Crystal & Space group & System & Theory & Result \\
\hline
TiSe (titanium selenide) & #194 & ε_biax = -1.2% in the (0001) plane & WC & density of states within about 0.2 eV of the Fermi level 0.510 states/eV per atom \\
TaWSSe3 & #156 & under uniaxial strain of -1% in the [11-20] direction & DFT (r2SCAN) & density of states within about 0.2 eV of the Fermi level 0.420 states/eV per atom \\
intermetallic CoAl & #198 & +3.6% equibiaxial strain in (111), other strain components zero & DFT (PBEsol) & density of states within about 0.2 eV of the Fermi level 0.906 states/eV per atom; energy relative to the unstrained cell 35.14 meV/atom; mean in-plane stress, positive in tension 12.24 GPa \\
Hf2ZrRuN4 & Pmmm & - & DFT (PBEsol) & density of states within about 0.2 eV of the Fermi level 0.346 states/eV per atom \\